PdAu7In4 (space group P-1, No. 2) by DFT (r2SCAN) → V_zz at the Pd nucleus -4.67 ×10²¹ V/m², asymmetry parameter η of the Pd EFG tensor 0.41, unsigned quadrupole coupling constant (QCC) of Pd 74.5 MHz, highest-frequency Pd NQR line 21.7 MHz
SrSiH (space group R-3m, No. 166) by DFT (r2SCAN) → V_zz at the Sr nucleus 0.96 ×10²¹ V/m², asymmetry parameter η of the Sr EFG tensor 0.00, unsigned quadrupole coupling constant (QCC) of Sr 7.09 MHz, highest-frequency Sr NQR line 1.18 MHz, V_zz at the Si nucleus -2.98 ×10²¹ V/m², asymmetry parameter η of the Si EFG tensor 0.00